Compound  System  Method  Remark  Result
(101) surface of α-cristobalite SiO2 with a single-silanol density of 4.9 nm⁻²  etch step (*O)SiF2(CH3) + H2O(g) → *OH + SiF2(CH3)(OH)(g) (H2O breaking the last Si-O back bond), 1.63 nm² surface cell  HSE06-D3(BJ)//r2SCAN+rVV10  not checked against measurements  adsorption energy ΔE_ads of the unreacted species (more negative = more strongly bound) -0.65 eV; E_rxn (non-interacting products minus non-interacting reactants) 0.41 eV; energy change on forming the adsorbed products from the separated reactants -0.31 eV; desorption energy of the gas-phase product 0.72 eV
amorphous indium zinc oxide with an atomic In:Zn ratio of 1:2  Zn atom (bonded to 4 O; 2.54 Å from the defect) at interstitial H (charge -1; as a hydroxyl; nearest metals Zn at 2.5 Å, Zn at 2.7 Å, In at 2.8 Å, Zn at 2.8 Å and In at 3.1 Å)  r2SCAN meta-GGA  not checked against measurements; a learned potential made the glass; it may ionize in a larger cell; metals trap two of the electrons, and in HSE06 such forms are almost never as stable as charge +1; includes a lasting rearrangement of the glass; without the cell's charged background, about 0.2 eV higher per unit of positive charge; with the core hole its sign may differ  initial-state Zn 1s binding energy relative to the average for zinc in the defect-free film -0.01 eV; initial-state zinc 1s core-electron binding energy minus that of the same atom without the defect -0.03 eV
a single S adatom on W(100)  -  r2SCAN+rVV10  not checked against measurements; the program warned about an electronic state; the slab's magnetism may be an artefact  energy change on adsorbing an isolated atom on the surface (negative if bound) -6.868 eV
gas-phase ligand exchange via proton transfer ReCl5 + (CH3)2NNH2 → Re(CH3N(CH3)NH)Cl4 + HCl  -  transition-state theory with Eckart tunneling on r2SCAN-D4//ωB97X-D3(BJ)  the same calculation in ωB97M-V missed its lab check on rates; overstated, as the saddle lies below the reactants; strong spin-orbit coupling is left out  log10 k at 100 °C (high-pressure limit, k in cm³ molecule⁻¹ s⁻¹) -9.5; log10 k at 200 °C (high-pressure limit, k in cm³ molecule⁻¹ s⁻¹) -9.5; log10 k at 300 °C (high-pressure limit, k in cm³ molecule⁻¹ s⁻¹) -9.8; log10 k at 400 °C (high-pressure limit, k in cm³ molecule⁻¹ s⁻¹) -10.4
α-Al2O3(0001), hydroxylated, 15.3 bridging OH groups/nm²  reaction O-H* + (O)2TiCl2* → (O)3TiCl* + HCl (later ligand exchange; following O-H* + TiCl4 → O-TiCl3* + HCl and then O-H* + O-TiCl3* → (O)2TiCl2* + HCl; the grafted Ti is bonded to two O and one OH of the surface), 1.37 nm² surface cell  HSE06-D3(BJ)//r2SCAN+rVV10  not checked against measurements  reaction energy ΔE_r to the isolated products 1.09 eV
the reaction Cu(P(CH3)3)(Cp)* → Cu(P(CH3)3)* + (Cp)* on Al-terminated θ-CuAl2(001) precovered with 2.7 CH3CH(CH2)CH3 per nm²  1.83 nm² cell  harmonic transition-state theory on optB88-vdW//rev-vdW-DF2  the same calculation in rev-vdW-DF2 missed its lab check on clean surfaces' barriers; the surface itself rearranges; a bond is so stretched that an adsorbate may be little more than its pieces; the layer rearranges into a higher form than its reference, and a lower one may exist; the saddle has no imaginary mode on a rigid slab; the search may have missed a lower arrangement of the layer; may be too fast, as any rise to the separated fragments isn't counted  base-10 logarithm of the forward reaction rate constant in s⁻¹ at 200 °C 11.1; base-10 logarithm of the forward reaction rate constant in s⁻¹ at 300 °C 11.3; base-10 logarithm of the forward reaction rate constant in s⁻¹ at 400 °C 11.5
H interstitial in 10:1:1 (In:Ga:Zn) amorphous In-Ga-Zn oxide  mean over samples, Fermi level at the conduction band minimum, against ½H2  HSE06 (relaxed in HSE06)  a learned potential made the glass; the activation energy is too high, to judge by measurements  combined formation (lowest) and long-range migration energy, E_f + E_b, in the +1 charge state -0.25 eV
the reaction SiH3CH3* → SiH2CH3* + H* on Si-terminated Mo3Si(110) precovered with 3.7 PF3 per nm²  1.35 nm² cell  harmonic transition-state theory on r2SCAN+rVV10//rev-vdW-DF2  the same calculation in rev-vdW-DF2 missed its lab check on clean surfaces' barriers; the layer rearranges into a higher form than its reference, and a lower one may exist; the saddle has no imaginary mode on a rigid slab  base-10 logarithm of the forward reaction rate constant in s⁻¹ at 200 °C 12.1; base-10 logarithm of the forward reaction rate constant in s⁻¹ at 300 °C 12.1; base-10 logarithm of the forward reaction rate constant in s⁻¹ at 400 °C 12.2; log10 of the reverse reaction rate per site in s⁻¹ at unit coverages and 300 °C 10.3